First-principles data

- quartz (silica) (P3221), nearest-neighbor F_O–Al_Si pair, charge -1, spin 1/2, about C1 symmetry, nucleus: O with 1 Si at 1.57 Å and 1 Al at 1.72 Å, 3.76 Å from the atom with the most spin: PBEsol on HSE06 geometries (remark: this charge is never the stable one) isotropic part of the ¹⁷O hyperfine tensor -7.84 MHz, ¹⁷O axial hyperfine parameter b with A∥ = a + 2b -1.65 MHz, ¹⁷O quadrupolar coupling constant CQ -3.66 MHz, local spin population from Voronoi analysis 0.015 electrons